First-principles data

crystal; space group; functional; remark; ΔH_mix relative to Sn2Ge2SeTe3 (C2/m) and Sn2Ge2STe3 (C2/m) [meV/atom]
ordered Sn0.5Ge0.5Se0.125S0.125Te0.75; P-1; r2SCAN meta-GGA; doubtful: the cell and its end members may not have kept one structure; 0.270